At the PET-MAD-S 1.6 (machine-learned potential) level, a Nb₅Te₄(110) slab in I4/m, #87 (7.3 Å film) shows a surface energy of 0.42 J/m2.

According to DFT-LDA, a SrCaAu₂Sn₂(112̄0) slab in P3̄m1, #164 (4.8 Å film) (remark: doubtful: it includes the strain energy of another functional's geometry) has a surface energy of 0.99 J/m2.

At the DFT-LDA level, a HfPdIn(101̄0) slab in P6̄2m, #189 (13.1 Å film) (remark: doubtful: it includes the strain energy of another functional's geometry) shows a surface energy of 2.09 J/m2.

According to PET-OMat-S (machine-learned potential), the (010) surface of TiCoSi in P21/m (5.5 Å film) has a surface energy of 2.49 J/m2.

According to MEAM (force field), a Nb₈Fe(001) slab in Fmmm, #69 (13.6 Å film) has a surface energy of 2.27 J/m2.

According to r²SCAN, the (110) surface of IrRhZnAl in F-43m (4.2 Å film) has a surface energy of 2.26 J/m2.

According to r²SCAN, a NiTaO₄(110) slab in I4₁md, #109 (7.0 Å film) has a surface energy of 1.11 J/m2.

According to r2SCAN+rVV10, a CaScTaIr₂(100) slab in I4̄m2, #119 (4.3 Å film) has a surface energy of 1.72 J/m2.

According to MS-PBEl, a L12 TiRh₃(111) slab (8.8 Å film) (remark: doubtful: it includes the strain energy of another functional's geometry) has a surface energy of 2.37 J/m2.

At the HSE level, a Sr₂Ag₂In(100) slab in P4/mbm, #127 (8.1 Å film) (remark: doubtful: it includes the strain energy of another functional's geometry) shows a surface energy of 0.58 J/m2.

At the r²SCAN level, the (010) surface of CaMg2Rh in Pnma (3.9 Å film) shows a surface energy of 0.82 J/m2.

According to HSE, a LaScNi₂Sn₂(101̄0) slab in P3̄m1, #164 (3.8 Å film) (remark: doubtful: it includes the strain energy of another functional's geometry) has a surface energy of 1.56 J/m2.

According to GGA-PBEsol, a Zr₆SiSb₂(101̄0) slab in P6̄2m, #189 (6.5 Å film) has a surface energy of 1.63 J/m2.

According to DFT-LDA, a HgP₂(100) slab in Pna2₁, #33 (14.7 Å film) (remark: doubtful: it includes the strain energy of another functional's geometry) has a surface energy of 0.60 J/m2.

At the SevenNet-0 (machine-learned potential) level, an Y₃IrAu₂In₃(101̄0) slab in P6̄2m, #189 (6.6 Å film) shows a surface energy of 0.84 J/m2.

According to r²SCAN, a ScNiSn(101̄0) slab in P6̄2m, #189 (18.5 Å film) has a surface energy of 1.58 J/m2.